r2SCAN gives La2Ga3Si2 (space group C2/m, No. 12) a CIE 1976 lightness of 82, a CIE a* of -2, a CIELAB yellow-blue coordinate b* of 2 and a chroma (C*ab) of 3.